NaCuCdI4 (space group I-4); DFT (r2SCAN); ρ_calc 4.28 g/cm3; decomposition energy (negative if stable) 42 meV/atom; cohesive energy (E_coh) 2.33 eV atom⁻¹